Computed values

Within PET-OMAD-S+D3(BJ) (machine-learned potential), Cl2 Cu1 Na1 [P3m1, No. 156] is found to have a c11 of 46.69 GPa, a c12 of 36.31 GPa, a c13 of 28.62 GPa, a c33 of 62.27 GPa and a c44 of -13.27 GPa. Within PBE+D3, the (100) surface of InGaAlSb3 [Imm2] (8.9 Å film) is found to have an IP of 4.5 eV.